First-principles data

N on O's site with added H near the interface of amorphous Al2O3 on ZnO(11-20) (2.3 Å into the ZnO from interface 1) was studied in DFT-r2SCAN (remark: one site in one model; this method missed its lab check), where its N–H separation at charge state 0 equals 1.013 angstrom, its harmonic-approximation N-H stretch wavenumber ν̃ at q = 0 equals 3514 cm-1, its anharmonic ν(N-H), q = 0 equals 3365 cm-1, its harmonic N–²H stretching frequency, charge state 0 equals 2567 cm-1 and its N-D local vibrational mode (LVM) frequency with anharmonic correction, charge state 0 equals 2487 cm-1.